Simulation summary

## pre-reaction complex of the gas-phase protolysis MoBr₄ + HCOOH → Mo(HCOO)Br₃ + HBr, 2S+1 = 3
r2SCAN-D4//ωB97X-D3(BJ) results
remark: not checked against measurements
enthalpy relative to the separated reactants at 298 K: -56.8 kJ mol⁻¹